Computed values

compound & case & functional & remark & quadrupole coupling C_Q of ¹⁷O [MHz] \\
\hline
a-InGaZnO₄ (low density, 4.75 g/cc) & O atom (bonded to 2 Ga and 1 Zn; 2.68 Å from the defect) at interstitial H (charge +1; as a hydroxyl; nearest metals Zn at 2.5 Å, Ga at 2.6 Å, Zn at 2.6 Å, In at 2.6 Å and In at 2.8 Å) & HSE06 on r2SCAN geometries & such values missed their lab check; a learned potential made the glass; the sign means little, as η is near 1 & 4.77 \\